## Ca4RhIn (P-1)
r2SCAN results
E_f: -0.42 eV per atom

## TaHfN (#156)
PBEsol results
E_f: -1.19 eV per atom

## InBiSeS₂ (#11)
vdW-DF-cx results
E_f: -0.46 eV per atom

## Ta6CN (P-31c)
r2SCAN results
E_f: -0.55 eV per atom

## Ir₄MgBa₂Ge₄ (#63)
r2SCAN+rVV10 results
E_f: -0.67 eV per atom

## ErNaP₂S₆ (#2)
r2SCAN results
E_f: -1.08 eV per atom

## manganese niobate (MnNb₂O₆) (#60)
r2SCAN results
E_f: -2.76 eV per atom

## Sc₃Te₄ (#160)
r2SCAN+rVV10 results
E_f: -1.37 eV per atom

## ordered Cs₂K₀.₅Li₀.₅GaF₆ (#166)
r2SCAN results
E_f: -3.09 eV per atom

## VFeSbO₆ (#102)
r2SCAN+U+rVV10 results
E_f: -1.97 eV per atom

## GaLaSe₂ (#6)
r2SCAN+rVV10 results
E_f: -1.61 eV per atom

## Pd₄GdBaSi₄ (#123)
r2SCAN results
E_f: -0.80 eV per atom